Computed values

Q: What does r2SCAN meta-GGA give for orthorhombic lithium gallium selenide?
A: The mass per unit volume is 4.15 g/cm^3, the E$_{compound}$ − E$_{competing}$ phases is -81 meV per atom and the atomisation energy per atom is 3.42 eV per atom.
When it is measured, the density is 4.24 g/cm³ (single crystal, calculated from X-ray cell).

Task: estimate the HSEsol result for tetragonal Mg$_8$Sn$_7$SiAs$_{16}$ in #82.
Answer: mass per unit volume 4.41 g/cm^3 and E$_{compound}$ − E$_{competing}$ phases 4 meV per atom

Q: What does vdW-DF3-opt2 give for rhombohedral SnSb$_2$Te$_4$ in #166?
A: The mass per unit volume is 6.39 g/cm^3, the E$_{compound}$ − E$_{competing}$ phases is 1 meV per atom and the electronic DOS g(E$_F$) is 0.00 per eV per atom.
As measured, it has a density of 6.493 g/cm³ (trigonal, calculated from lattice parameters).

Task: estimate the r2SCAN+rVV10 result for rhombohedral BiSb$_3$Te$_3$ in #160.
Answer: mass per unit volume 6.90 g/cm^3, E$_{compound}$ − E$_{competing}$ phases 13 meV per atom and atomisation energy per atom 2.77 eV per atom